Simulation summary

crystal, symmetry, case, method, work function [eV]
Ir3La2P4Ru, P-4m2, "(001) surface plane, terminated by a half-occupied layer of La over P", r2SCAN meta-GGA, 1.67
C14 Laves phase Fe2Ti, -, "(0001) surface plane, terminated by 3 Fe over Ti", r2SCAN meta-GGA, 4.57
A15 Mo3Si, Pm-3n, "(211) surface plane, terminated by Mo over MoSi", r2SCAN meta-GGA, 4.24
Ca3Ga4Ge2, C2/m, "(201) surface plane, terminated by 3 Ca over Ga", r2SCAN meta-GGA, 3.24
NaAu2, Fd-3m, "(111) surface, ending in half a plane of Au over Na", r2SCAN meta-GGA, 3.48
inverse Heusler CoFe2Ga, -, "(110) surface plane, terminated by CoFe2Ga over CoFe2Ga", r2SCAN meta-GGA, 4.66
WFeP8, P-31c, "(0001) surface, ending in Fe over P", r2SCAN meta-GGA, 4.09
Y3Mg3PdGa2, P-62m, "(10-10) surface, ending in Mg over YMgPd", r2SCAN meta-GGA, 3.52